Simulation summary

compound & system & functional & remark & shortest bond from adsorbate Cl to surface Ru [Å] & longest Cl-Si bond length within the adsorbate [Å] \\
\hline
SiCl4 adsorbed on Ru/Si-terminated CsCl-type RuSi(110) precovered with 16.5 Ru per nm² & cell cross-section 0.97 nm^2 & rev-vdW-DF2 & the program warned about an electronic state & 2.52 & 2.07 \\